crystal	space group	case	method	remark	result
hexagonal Mn3Ge	-	temperature: 300 K	r2SCAN	metallic, and in good metals electrons carry most of the heat; the lattice part leaves out scattering by electrons, so may be too high	a-axis lattice thermal conductivity 9.8 W/mK; lattice thermal conductivity along [010] 9.8 W/mK; κ_lat (c axis) 10 W/mK
rhombohedral BiMg2InO6	#146	temperature: 600 K	r2SCAN	-	a-axis lattice thermal conductivity 4.8 W/mK; lattice thermal conductivity along [010] 4.8 W/mK; κ_lat (c axis) 5.0 W/mK
hexagonal La3CuSiS7	#173	temperature: 600 K	r2SCAN	-	phononic part of the thermal conductivity 1.4 W/mK; lattice contribution to thermal conductivity in the isotopically pure limit 1.4 W/mK; κ_L at 100 nm grain size 1.1 W/mK; thermal diffusivity of the lattice 0.77 mm²/s; volumetric specific heat at constant volume 1.78 MJ/(m³ K); heat-capacity-weighted phonon–phonon linewidth in per cent of frequency 3.6
wakefieldite-(Nd) (NdVO4)	-	temperature: 300 K	r2SCAN	-	a-axis lattice thermal conductivity 8.3 W/mK; lattice thermal conductivity along [010] 8.3 W/mK; κ_lat (c axis) 11 W/mK
trigonal SrZnAsO	#164	temperature: 600 K	r2SCAN	-	a-axis lattice thermal conductivity 4.5 W/mK; lattice thermal conductivity along [010] 4.5 W/mK; κ_lat (c axis) 2.9 W/mK
rhombohedral Sr3Cr(BO3)3	#148	temperature: 600 K	r2SCAN+U	-	phononic part of the thermal conductivity 1.8 W/mK; lattice contribution to thermal conductivity in the isotopically pure limit 1.9 W/mK; κ_L at 100 nm grain size 1.6 W/mK; thermal diffusivity of the lattice 0.60 mm²/s; volumetric specific heat at constant volume 3.07 MJ/(m³ K); heat-capacity-weighted phonon–phonon linewidth in per cent of frequency 3.8
SrCo3(P2O7)2	P21/c	at 600 K	r2SCAN+U	-	a-axis lattice thermal conductivity 1.8 W/mK; lattice thermal conductivity along [010] 1.6 W/mK; κ_lat (c axis) 1.9 W/mK
LiTaTeO6	R3	at 600 K	r2SCAN	-	a-axis lattice thermal conductivity 5.6 W/mK; lattice thermal conductivity along [010] 5.6 W/mK; κ_lat (c axis) 7.8 W/mK